When a shorted metal/ferroelectric/metal capacitor with a tetragonal PbTiO$_3$ (001) film (space group P4mm) between a SrO-ended SrRuO$_3$(001) bottom contact and an Ir(001) top contact (17 cation planes thick, ending in TiO2, cubic perovskite SrRuO3 and fcc Ir strained to fit the film, abrupt single-domain model, polarized away from the top interface, at the interface that the polarization points toward) is calculated with r²SCAN+rVV10 (remark: not checked against measurements), the areal density of contacts between titanium in the film and strontium in the electrode is 26.6 per nm², the minimum d(Ti–Sr) across the interface (film Ti, electrode Sr) is 3.44 angstrom, the mean interfacial bond length between film Ti and electrode Sr is 3.44 angstrom, the areal density of contacts between lead in the film and strontium in the electrode is 6.6 per nm², the minimum d(Pb–Sr) across the interface (film Pb, electrode Sr) is 4.00 angstrom and the mean interfacial bond length between film Pb and electrode Sr is 4.00 angstrom.

We ran HSE06 on r²SCAN geometries on an O atom (bonded to 3 Ga; 3.67 Å from the defect) at interstitial H (charge -1; as H on metal; nearest metals Ga at 1.5 Å, Ga at 2.6 Å, Ga at 3.4 Å, Ga at 3.4 Å and Ga at 3.5 Å) in amorphous Ga$_2$O$_3$ (remark: such values missed their lab check; a learned potential made the glass; usually not the lowest form at this charge) and found that its ¹⁷O NMR quadrupolar coupling parameter C_Q is 5.31 MHz.

We ran r²SCAN+rVV10 on a cluster of 3 Pd atoms on the bare ZrN(100) surface (energetically preferred flat adsorption geometry) (remark: the flat form isn't level) and found that its d$_{min}$(Pd-Pd) in the cluster is 2.62 angstrom, its distance to the nearest surface N atom is 2.05 angstrom, its net Bader charge of the cluster is -1.31 e, its μ$_{spin}$(cluster), Hirshfeld is 0.0 μB and its E$_{adh}$ (vs. isolated cluster at its as-adsorbed geometry, positive if bound) is 7.47 eV.

When Ru$_\text{Zn}$ in ZnO (total magnetization (μB): 0 for q = +2, 1 for q = +1, metastable minimum for q = +1) is calculated with r2SCAN meta-GGA (remark: a lower electronic state was found; from an extrapolated curve; such values missed their lab check), the Franck–Condon energy E$_{FC}$ in final charge state +1, from the ground-state geometry of initial charge state +2 is 0.83 eV and the Huang–Rhys S of the final charge state +1 after a vertical transition at the geometry of charge state +2 is 25.

When Ca migration by the interstitial mechanism in WN [Pm-3m] is calculated with r2SCAN meta-GGA (remark: not checked against measurements), the 3D migration barrier is 6.62 eV and the solution energy at the highest saddle point, relative to bulk Ca is 7.52 eV.

We ran r2SCAN meta-GGA on vacancy-assisted Ga migration in orthorhombic Mo$_2$C [Pbcn] (on the Mo site, paired with a V_Mo, axes a < c < b) and found that its net atomic charge of Ga from Bader analysis, lowest-energy state is 0.46 e, its Ga magnetic moment in the lowest-energy configuration is 0 μB, its relaxation volume in the lowest-energy state is -1.8 Å3, its d$_{min}$(Ga-C) in the lowest-energy configuration is 2.01 angstrom and its d$_{min}$(Ga-Mo) in the lowest-energy configuration is 2.52 angstrom.

When a surface Si atom (bonded to H and 2 Si, and to Ni of the adsorbate; 0.3 Å above the adsorbate-free surface's top heavy atom) beside the adsorbed product of the step Si-H* + NiCp2 → Si-Ni(C5H5)* + CpH on Si(100)-(2×1), with one H on each dimer atom (coverage 0.85 per nm²) is calculated with r²SCAN ΔSCF on r²SCAN+rVV10 geometries (remark: its lab check passed, but had no case like this; the product may have lower forms), the Si 2p3/2 binding energy (referenced to the vacuum level of the adsorbate-free surface, calibrated to one measured line) is 104.19 eV, the Si 2p3/2 binding energy shift relative to the substrate peak is 0.34 eV, the initial-state term of ΔE$_B$(Si 2p3/2) relative to the substrate line is 0.16 eV and the Si 2p3/2 final-state shift vs. the substrate line is 0.18 eV.

When the removal of one surface atom as CCl4(g) on diamond(100)-(2×1), with one H on each dimer atom, after replacing 11.9 H per nm² by Cl (A = 1.01 nm² per surface cell) is calculated with rev-vdW-DF2//r²SCAN+rVV10 (remark: not checked against measurements; an upper bound), the lowest-energy removal cost among the sites examined, any ligands taken off the surface is 3.57 eV.

When a surface Hf atom (bonded to 7 O, and to F of the adsorbate; 4.5 Å below the adsorbate-free surface's top heavy atom) beside reacted ClF3 (split into ClF2 (on Hf) and F (on Hf)) on amorphous HfO2 with 6.7 F per nm² (coverage 0.84 per nm²) is calculated with PBEsol ΔSCF on r²SCAN+rVV10 geometries (remark: its lab check passed, but had no case like this; one small patch, and a learned potential made the glass; the surface is metastable, as it has a lower form; its calibration, in a metal, may not carry over; other products may be lower; less sure for a transition metal in a compound), the Hf 4f7/2 binding energy (referenced to the vacuum level of the adsorbate-free surface, calibrated to one measured line) is 21.65 eV.

When an O atom (neighbours Ga at 1.85 Å (which has 4 O), Zn at 1.94 Å (4 O), In at 2.24 Å (5 O); 2.51 Å from the defect) at an O vacancy with one H 2.8 Å away (charge -1; as H on metal; the missing O was bonded to 4 In; the metals nearest to the vacant site are In at 1.7 Å, In at 2.0 Å, In at 2.2 Å, In at 2.4 Å and Ga at 3.4 Å) in amorphous In-Ga-Zn-O (In:Ga:Zn = 3:2:1) is calculated with HSE06 ΔSCF on r²SCAN geometries (remark: not checked against measurements; a learned potential made the glass; it may ionize in a larger cell; metals trap two of the electrons, and in HSE06 such forms are almost never as stable as charge +1; without the cell's charged background, about 0.2 eV higher per unit of positive charge), the O 1s core-level binding energy shift relative to the O average in the defect-free film is -0.51 eV.

When perovskite BaTiO3 ((001) film clamped to the lattice of LaNiO3, space group P4mm, pseudocubic axes a ≤ b, single domain at 0 K and fixed strain) is calculated with DFT (PBEsol) (remark: the same calculation in r2SCAN+rVV10 missed its lab check; the cell is polar, so this may be a frozen ferroelectric's response), the relative permittivity normal to the film between −1 and +1 MV/cm is 17.3, the out-of-plane induced polarization at 1 MV/cm is 1.44 μC/cm² and the stored energy density at an out-of-plane field of 1 MV/cm is 0.72 J/cm³.

We ran r²SCAN-D4/SMD//B3LYP-D4 with no outer waters on the aqueous conversion of [Ca(C2H4NO2)(OH)(H2O)5] (capped trigonal prismatic, singlet, ligand bound by 1 carboxyl O) to [Ca(C2H4NO2)(OH)(H2O)4] (capped trigonal prismatic, singlet, ligand bound by 1 amine N and 1 carboxyl O) (balanced by liquid water; ligand, in any protonation state: glycinate) (remark: not checked against measurements) and found that its standard Gibbs free energy change at 25 °C is 1.4 kJ/mol.

When an ordered monolayer of the sulfonic acid C4H10O3S (R-SO3H → RSO3* + ½ H2, R = butyl) on pristine Al(111) (1-molecule cell, 4.84 molecules/nm²) is calculated with r²SCAN+rVV10 on rev-vdW-DF2 geometries (remark: this kind of calculation missed its lab check; such changes were mostly too negative; a thicker slab binds a little more weakly), the work function difference (coated minus uncoated) is -2.10 eV.

When MgZnO$_2$, Pmc2₁ phase, with 6.25% of Mg replaced by Hf (1.3 × 10^21 cm^-3) (periodically doped ordered alloy, neutral impurities, r2SCAN cell parameters from before doping, excluding SOC) is calculated with TASK on r²SCAN geometries (remark: not checked against measurements), the penetration of the Fermi level into the conduction band is 1.451 eV.

We ran r2SCAN meta-GGA on an In atom (bonded to 5 O; to 6 O without the defect; 2.80 Å from the defect) at an O vacancy holding one H (charge -1; as H on metal; the missing O was bonded to 3 In and 1 Ga; nearest metals In at 1.8 Å, Ga at 1.9 Å, In at 2.4 Å, In at 2.8 Å and In at 3.4 Å) in amorphous In-Ga-Zn-O (In:Ga:Zn = 10:1:1) (remark: not checked against measurements; a learned potential made the glass; it may ionize in a larger cell; metals trap two of the electrons, and in HSE06 such forms are almost never as stable as charge +1; without the cell's charged background, about 0.2 eV higher per unit of positive charge; with the core hole its sign may differ) and found that its In 1s binding energy shift without final-state effects, relative to the In average in the defect-free film is 0.19 eV and its initial-state contribution to the In 1s binding energy shift, referenced to the same atom with no defect present is 0.27 eV.

We ran rev-vdW-DF2 on CNH$_2$(a) → CNH(a) + H(a) on the Pt(111) facet (remark: this method missed its lab check) and found that its E$_{TS}$ − E$_{IS}$, with the adsorbed reactant as initial state is 1.43 eV.

We ran DFT (PBEsol) on P$_\text{i}$ in beta-Si$_3$N$_4$ (+2 charge state with 1 unpaired e⁻) and found that its shortest P–N interatomic distance is 1.94 angstrom, its k$_{stretch}$(P–N) for the nearest N is 2.4 eV/Å², its separation of phosphorus from its 2nd nearest neighbouring nitrogen atom is 1.95 angstrom and its bond-stretching force constant between phosphorus and its 2nd closest nitrogen atom is 2.7 eV/Å².

We ran RPBE//rev-vdW-DF2 on the reaction Al(CH3CH(CH2)CH3)(Me-amd)* → Al(Me-amd)* + CH3CH(CH2)CH3* on Al/Cu-terminated θ-CuAl2(101) (Me-amd: N,N'-dimethylacetamidinate) (remark: this method puts whole depositions too far uphill) and found that its ΔE of reaction with adsorbates at infinite separation is 0.04 eV.

When the band of the C-H stretch of CH3 bonded to N (the higher in wavenumber of 2 such; 4 modes per cell) at the reacting site after the step Hf(NMe2)4 → Hf(NMe2)3* + NMe2* on bare Ir(111) (1.0 nm² cell) is calculated with rev-vdW-DF2 (remark: the product may have lower forms), the d$_{avg}$ of the bonds involved in the stretching mode is 1.108 angstrom.

We ran LAK on r²SCAN geometries on an O atom (bonded to 1 In, 1 Ga and 2 Zn; 2.79 Å from the defect) at an O vacancy holding one H (charge -1; as H on metal; the missing O was bonded to 1 In, 1 Ga and 1 Zn; nearest metals Zn at 1.7 Å, In at 2.0 Å, Ga at 2.6 Å, Ga at 3.4 Å and Ga at 3.6 Å) in amorphous InGaZnO$_4$ generated with a cooling rate of 3 K/ps (remark: such values missed their lab check; a learned potential made the glass; metals trap two of the electrons, and in HSE06 such forms are almost never as stable as charge +1) and found that its ¹⁷O NMR quadrupolar coupling parameter C_Q is 1.55 MHz.

We ran r2SCAN meta-GGA on an O atom (bonded to 2 Ga and 1 Zn; 3.30 Å from the defect) at an O vacancy with one H 2.4 Å away (charge -1; as H on metal; the missing O was bonded to 1 Ga and 2 Zn; the metals nearest to the vacant site are Ga at 1.4 Å, Zn at 1.6 Å, Zn at 1.7 Å, Ga at 3.3 Å and Ga at 3.4 Å) in gallium zinc oxide (amorphous, 1 Ga per 1 Zn) (remark: such values missed their lab check; a learned potential made the glass; metals trap two of the electrons; the sign means little, as η is near 1) and found that its ¹⁷O NMR quadrupolar coupling parameter C_Q is 3.83 MHz and its asymmetry parameter of the nuclear quadrupole interaction is 0.90.

When the TaF* to Ta* + F* step over Al-terminated Al$_3$Ta(110) pre-covered by C at 9.3 per nm² (lateral cell area: 1.4 nm²) is calculated with rev-vdW-DF2 (remark: the layer has a lower arrangement that the search missed; the barrier may be too high, as the path starts above the reactants' lowest state; the saddle has no imaginary mode on a rigid slab; the surface itself rearranges; counts from the reactant's rearranged layer; the top may be too high, as its layer is in a higher form than the reactant's; the search may have missed a lower arrangement of the layer; may include a further rebuilding of the surface; the barrier may be too low, as DFT didn't follow the whole path), the Ta–F distance in the transition state, breaking bond is 3.64 angstrom and the ΔZPE‡ (forward) is -0.01 eV.

We ran r²SCAN+rVV10//rev-vdW-DF2 on the reaction TaBr5(g) + 4/3 (CH3)2NNH2(g) → TaN(s) + CH3NCH2(g) + 2/3 HCN(g) + 5 HBr(g) (remark: this method missed its lab check, putting depositions too far uphill) and found that its ZPE-uncorrected reaction energy (electronic energies only) is 3.17 eV, its free energy of reaction, ΔG$_r$, at 200 °C and a partial pressure of 1 bar for each gas is -0.39 eV, its free energy of reaction, ΔG$_r$, at 300 °C and a partial pressure of 1 bar for each gas is -0.99 eV and its free energy of reaction, ΔG$_r$, at 400 °C and a partial pressure of 1 bar for each gas is -1.58 eV.

When SiH$_2$I/Mo$_3$Si(110) (Si termination, CO precoverage 3.0 nm⁻²) (lateral cell area: 1.35 nm²) is calculated with r²SCAN+rVV10//rev-vdW-DF2 (remark: the same calculation in rev-vdW-DF2 missed its lab check on clean surfaces; an adsorbed state may be short-lived), the E$_f$ [SiH$_4$(g)/HI(g)/H$_2$(g) reference] is -2.15 eV.

We ran DFT (PBEsol) on the band of the Al-O stretch of OH bonded to two Al (one mode per cell) at the reacting site after the step O-H* + RuCp2 → O-Ru(C5H5)* + CpH on hydroxylated α-Al$_2$O$_3$(0001) with a bridging OH density of 15.3 nm⁻² (A$_{cell}$ = 1.4 nm²) (remark: such values missed their lab check in r2SCAN+rVV10; the product may have lower forms; less sure, as it couples to atoms that were held) and found that its band position (harmonic approximation) is 612 cm⁻¹.

When a single Mo atom adsorbed at an A-type, square-microfaceted step of Zn(0001) is calculated with r²SCAN+rVV10 (remark: this method missed its lab check on metal adatoms; the adatom is metastable, as it's lower once it enters or rearranges the surface; the adatom is partly embedded, or the surface buckles under it; probably depends on the cell's size; functionals disagree on its spin), the E$_{ad}$ at the lower side of the step edge (isolated-atom reference, negative = stable) is -3.360 eV.

We ran harmonic transition-state theory on RPBE//rev-vdW-DF2 on the reaction SiI2CH3* → CH3* + SiI2* on Mo/Si-terminated tetragonal MoSi2(110) and found that its 200 °C forward rate constant, log10(k/s⁻¹) is -6.8, its 300 °C forward rate constant, log10(k/s⁻¹) is -3.4, its 400 °C forward rate constant, log10(k/s⁻¹) is -1.0 and its log₁₀(k_−1/s⁻¹), reverse step, per site with θ = 1 for each reacting adsorbate, T = 300 °C is 5.4.

We ran r²SCAN with HSE06 band edges on Ta$_\text{i}$ in luzonite AlGa$_3$As$_4$ [P$\bar{4}$3m] (chemically ordered alloy, growth conditions giving the lowest formation energy, Δμ(Ta) = -0.51 eV with respect to elemental Ta) (remark: a lower state may be missing; not checked against measurements) and found that its formation energy at the VBM for charge state +2 is 2.71 eV, its formation energy at the VBM for charge state +1 is 3.55 eV, its formation energy at the VBM for charge state 0 is 4.77 eV, its formation energy at the VBM for charge state -1 is 6.41 eV and its E$_{form}$ (E$_F$ at midgap) is 4.38 eV.

We ran PW6B95-D3(BJ)//ωB97X-D3(BJ) on the reactant complex of the gas-phase protolysis PtCl2(CO)2 + (CH3)2NNH2 → Pt(CH3N(CH3)NH)Cl(CO)2 + HCl (singlet) (remark: not checked against measurements) and found that its relative enthalpy at 298 K (vs. separated reactants) is -34.2 kJ/mol.

When polar orthorhombic (Pca21) Hf0.5Zr0.5O2 with La on 3.12% of the cation sites and P on 3.12% of the cation sites (stress-free, one quasi-random Hf15Zr15LaPO64 cell, single domain, axis 1 the long one and 3 along the polarization as counted from fluorite) is calculated with r2SCAN meta-GGA (remark: not checked against measurements), the piezoelectric tensor element e33 is -1.25 C/m², the piezoelectric tensor element e31 is -1.94 C/m², the piezoelectric tensor element e32 is -1.52 C/m², the piezoelectric tensor element e15 is -0.21 C/m² and the piezoelectric tensor element e24 is 0.66 C/m².

When an ordered alloy with tungsten at a site fraction x = 1/16 on the ruthenium sublattice of Ru [P6$_3$/mmc] (electrically neutral P$\bar{6}$m2 cell of Ru$_{15}$W, tensile test along [0001], fully relaxed apart from the imposed strain) is calculated with r2SCAN meta-GGA, the relative change in volume ΔV/V$_0$ under 1% tensile strain is 0.5 %, the relative change in volume ΔV/V$_0$ under 2.5% tensile strain is 1.4 %, the relative change in volume ΔV/V$_0$ under 5% tensile strain is 2.9 %, the relative change in volume ΔV/V$_0$ under 7.5% tensile strain is 4.6 %, the relative change in volume ΔV/V$_0$ under 10% tensile strain is 6.3 % and the relative change in volume ΔV/V$_0$ under 11.2% tensile strain is 7.1 %.

We ran HSE06 hybrid DFT on interstitial O near the interface of Al2SiO5 on GaN(0001) (3.1 Å into the amorphous Al2SiO5 from interface 2, the N face, (000-1), of GaN against Al2SiO5, bonded to 1 Al + 1 O at charge +1, bonded to 1 Al + 1 Si at charge -2) (remark: one site in one model; the defect moves or rebonds away from this site) and found that its total spin moment in charge state -2 is 0.00 μB, its shortest bond distance from the O atom, to a neighbouring Si, charge state -2 is 1.571 angstrom and its intrinsic atomic orbital charge, O atom, q = -2 is -0.92 e.